Computed values

PET-OMat-S (machine-learned potential) gives a neutral interstitial N atom (N_{i}) in Ca2ScPd4Ge3 (P-4m2, #115) (pure-element reservoirs, 30-atom supercell) a ΔE_f of 0.0 eV.
SOGGA11 predicts that a neutral missing Sb atom (VSb) (next to 4 In) in In2Al3As3Sb2 (Imm2, #44) (pure-element reservoirs, 50-atom supercell) has a ΔE_f of 0.0 eV.
r2SCAN gives a neutral missing Al atom (VAl) in Rh7Al (Fm-3m, #225) (supercell of 32 atoms, under aluminum-rich conditions) a ΔE_f of 3.8 eV.
r2SCAN predicts that a neutral missing W atom (VW) in WMo2CrN4 (P-6m2, #187) (pure-element reservoirs, 32-atom supercell) has a ΔE_f of 1.1 eV.
PBEsol predicts that neutral antisite Pt on the Al sublattice (PtAl) (site 3 of 3) in Pt2Ni3Al5 (P4/mmm, #123) (pure-element reservoirs, 40-atom supercell) has a ΔE_f of 0.5 eV.
LDA predicts that a neutral Ni vacancy (next to 6 Al and 4 Ni) in CaNi5Al7 (Imm2) (26-atom cell, from the pure elements) (remark: doubtful: it includes the strain energy of another functional's geometry) has a ΔE_f of 2.1 eV.
MACE-MPA-0+D3(BJ) (machine-learned potential) gives a neutral Ta vacancy in TaNb5As2P4 (P1) (48-atom cell, from the pure elements) a ΔE_f of 3.5 eV.
r2SCAN gives a neutral missing Ti atom (VTi) (site 2 of 4) in Ti3NbC2N2 (Pm, #6) (pure-element reservoirs, 32-atom supercell) a ΔE_f of 4.4 eV.
PBEsol predicts that neutral interstitial Ba (Ba_{i}) in BaCoSi (P4/nmm, #129) (pure-element reservoirs, 24-atom supercell) has a ΔE_f of 2.1 eV.
MACE-MPA-0+D3(BJ) (machine-learned potential) gives a neutral missing Ga atom (VGa) (next to 1 N) in Ga5N2PAs2 (Cm, #8) (pure-element reservoirs, 30-atom supercell) a ΔE_f of 1.9 eV.
BEEF-vdW gives neutral antisite Al on the Ti sublattice (AlTi) in Ti2Al5 (P-1, #2) (supercell of 28 atoms, under aluminum-rich conditions) (remark: doubtful: it includes the strain energy of another functional's geometry) a ΔE_f of -0.5 eV.
MACE-MPA-0 (machine-learned potential) predicts that a neutral In vacancy in Zr3Co2In3 (P31m) (24-atom cell, from the pure elements) has a ΔE_f of 2.0 eV.
optB88-vdW gives a neutral missing Si atom (VSi) (next to 1 Ge, 1 Si and 2 Sn) in Sn3Ge3Si (Cm, #8) (pure-element reservoirs, 42-atom supercell) (remark: doubtful: it includes the strain energy of another functional's geometry) a ΔE_f of 1.0 eV.
HSE06 predicts that neutral antisite Au on the Mg sublattice (AuMg) in SrMg2ScAu4 (R-3m, #166) (pure-element reservoirs, 32-atom supercell) (remark: doubtful: it includes the strain energy of another functional's geometry) has a ΔE_f of 0.3 eV.
MACE-MPA-0 (machine-learned potential) gives a neutral S interstitial in Cd4SSe3 (Amm2) (32-atom cell, from the pure elements) a ΔE_f of 1.2 eV.
MACE-MPA-0+D3(BJ) (machine-learned potential) gives neutral interstitial Se (Se_{i}) in ZrSn3S7Se (P1, #1) (pure-element reservoirs, 24-atom supercell) a ΔE_f of 1.3 eV.
HSE06 gives a neutral missing S atom (VS) (site 2 of 4) in CdZn5S4Te2 (P3m1, #156) (pure-element reservoirs, 36-atom supercell) (remark: doubtful: it includes the strain energy of another functional's geometry) a ΔE_f of 3.8 eV.
HSE06 predicts that a neutral Br vacancy (12-fold site) in layered antiperovskite Li7O2Br3 (I4/mmm) (24-atom cell, from the pure elements) has a ΔE_f of 4.0 eV.
HSE06 predicts that a neutral F vacancy (5-fold site) in Fr4TlF5 (I4) (40-atom cell, from the pure elements) has a ΔE_f of 5.0 eV.
r2SCAN+D3(BJ) predicts that neutral antisite P on the Ga sublattice (PGa) (site 2 of 3) in InGa5P4As2 (C222, #21) (pure-element reservoirs, 24-atom supercell) has a ΔE_f of 3.0 eV.
SevenNet-l3i5+D3(BJ) (machine-learned potential) predicts that a neutral Au vacancy in AgAuAl2O4 (P-6m2) (32-atom cell, from the pure elements) has a ΔE_f of 0.5 eV.
r2SCAN gives neutral antisite Pt on the Ge sublattice (PtGe) (site 3 of 3) in Ca2Pt3AlGe4 (P-4m2, #115) (pure-element reservoirs, 30-atom supercell) a ΔE_f of 0.1 eV.
MS0 gives neutral interstitial Ba (Ba_{i}) in BaMg6Zn4 (P-6m2, #187) (pure-element reservoirs, 33-atom supercell) (remark: doubtful: it includes the strain energy of another functional's geometry) a ΔE_f of 2.4 eV.
r2SCAN predicts that a neutral missing Ni atom (Va_{Ni}) (site 2 of 5) in VNi14Si (P4/mmm, #123) (pure-element reservoirs, 32-atom supercell) (remark: doubtful) has a ΔE_f of 1.1 eV.